Computed values

| compound | symmetry | case | theory | remark | result | lab value |
|---|---|---|---|---|---|---|
| HfSSe | - | neutral Va$_{S}$ in a sheet, +2.4% in-plane biaxial strain, 36-atom supercell | DFT-PBE | doubtful | workfunction 4.72 eV | - |
| γ-TeO2 | P212121 | (010) surface, 10.2 Å film | DFT-PBE | - | specific surface energy 0.28 J/m2 | - |
| (001) WMo$_{2}$Si$_{6}$ surface | C222 | 13.2 Å thick | DFT-PBE | - | nearest-neighbor distance averaged over all atoms 2.522 angstrom; film thickness t from the outermost nuclear positions 11.12 angstrom; shortest interatomic distance 2.443 angstrom | - |
| zinc-blende Si$_{0.5}$Ge$_{0.5}$ | - | - | vdW-DF-cx | - | atomic volume 21.2 Å^3/atom | - |
| ordered Al$_{0.25}$Ga$_{0.75}$N | P3m1 | S$_{N}$ (site 4 of 4), 1-in-16 replacement | DFT-r2SCAN | - | substitution energy 2.91 eV | - |
| Ta2O5 | Pmmn | (010) surface, 19.5 Å film | DFT-PBEsol | - | electron affinity (EA) 4.73 eV | Ta2O5 (phase not stated): electron affinity = 3.3 eV |
| ordered PbTe$_{0.25}$Se$_{0.75}$ | C2/m | - | GFN1-xTB (tight binding) | - | atomic volume 27.0 Å^3/atom | - |
| Li2SiO3 | Cmc21 | (110) surface, 13.7 Å film | DFT (LDA) | - | electron affinity (EA) 2.63 eV | - |
| (010) FeNiB$_{2}$ surface | P2$_{1}$/m | 6.0 Å thick | DFT-r2SCAN | - | workfunction 5.31 eV | - |
| (110) Zr$_{5}$CN$_{4}$ surface | I4/mmm | 4.6 Å thick | DFT-PBE | - | nearest-neighbor distance averaged over all atoms 2.219 angstrom; film thickness t from the outermost nuclear positions 2.339 angstrom; shortest interatomic distance 2.196 angstrom | - |
| ZrCuSiAs | P4/nmm | - | optB88-vdW | - | electronic density of states near the Fermi level (within about 0.2 eV) 0.175 states/eV per atom | - |
| PtPdGeSi | Pmc2$_{1}$ | - | DFT-PBE | - | E$_{f}$ -0.50 eV per atom | - |
| (11$\bar{2}$0) CuZnO$_{2}$ surface | P3m1 | 9.6 Å thick | MACE-MPA-0 (machine-learned potential) | - | specific surface energy 0.70 J/m2 | - |
| WMoS$_{3}$Te | P3m1 | N$_{S}$ (site 3 of 3), 1-in-12 replacement | PBE+D3(BJ) | - | lattice constant a 3.219 angstrom; unit-cell edge length c 12.42 angstrom; ⟨d⟩ from the doped site to its 3 NNs 2.033 angstrom; atomic volume change ΔΩ/Ω$_{0}$ -1.511 % | - |
| In$_{2}$NAs | R3m | neutral In$_{As}$, 28-atom cell, μ$_{i}$ = μ$_{i}$(pure element) | PET-OMAD-S (machine-learned potential) | - | ΔE$_{f}$ 0.17 eV | - |
| BaThTe$_{4}$ | C2/m | I$_{Te}$ (next to 1 Te), 1-in-24 replacement | DFT-r2SCAN | - | lattice constant a 16.49 angstrom; lattice parameter b 6.430 angstrom; unit-cell edge length c 10.57 angstrom; average nearest-neighbor distance at the doped site 3.315 angstrom; atomic volume change ΔΩ/Ω$_{0}$ 0.364 % | - |
| CsK$_{3}$SeS$_{5}$ | Cm | - | PET-OMAD-S+D3(BJ) (machine-learned potential) | - | G$_{Hill}$ 12.80 GPa; Young's modulus (Voigt–Reuss–Hill average) 32.45 GPa; ω$_{max}$(Γ) of the simulation cell 443.5 1/cm; enthalpy of mixing ΔH$_{mix}$ from the Cm end members CsK$_{3}$Se$_{6}$ and CsK$_{3}$S$_{6}$ -3.819 meV per atom; Hill-averaged Poisson ratio 0.268; longitudinal sound velocity v$_{l}$ (polycrystalline) 3.592 km/s | - |
| CsCrAsPTe$_{7}$ | P1 | - | SCAN | doubtful | effective mass of electrons 0.34 mₑ | - |
| AuCu$_{3}$OS | R3m | - | DFT-PBE | - | lattice constant a 6.564 angstrom; unit-cell edge length c 8.484 angstrom | - |
| BiSbSeTe2 | R3m | sheet, 1 layer | PBE+D3(BJ) | - | E$_{f}$ -0.11 eV per atom | - |
| (010) AlGaPAs surface | Pmc2$_{1}$ | 6.8 Å thick | DFT-PBEsol | - | computed energy gap 1.13 eV | - |
| SnGe$_{3}$Se$_{2}$S$_{2}$ | Pm | - | PBE0@PBE | - | computed energy gap 1.84 eV | - |
| CeTe$_{3}$ | Cmcm | - | PET-OMat-S (machine-learned potential) | doubtful: it includes the strain energy of another functional's geometry | E$_{f}$ -0.98 eV per atom | - |
| (100) Mg$_{3}$SSe$_{2}$ surface | I$\bar{4}$m2 | 4.1 Å thick | DFT-r2SCAN | - | electron affinity (EA) 2.66 eV | - |